DFT results

MS-PBEl predicts that Hf<sub>2</sub>Zr<sub>3</sub>Rh<sub>3</sub> (Immm, no. 71) (remark: doubtful: it includes the strain energy of another functional's geometry) has a formation energy of -0.6 eV per atom.
PBEsol predicts that ordered Ta<sub>0.75</sub>Nb<sub>2.25</sub>Cr (Pm-3m, no. 221) has a formation energy of 0.1 eV per atom.